With rev-vdW-DF2, we obtain for SiH$_{2}$I$_{2}$ adsorbed on Ru/Si-terminated CsCl-type RuSi(110) precovered with 12.3 O per nm² (cell cross-section 0.97 nm^2) (remark: the surface itself rearranges; the layer rearranges into a lower form than its reference; it may split as it lands; the search may have missed a lower arrangement of the layer; may include a further rebuilding of the surface) a longest I-Si bond length in the adsorbate of 2.46 Å and an intra-adsorbate Si–H bond length of 1.49 Å.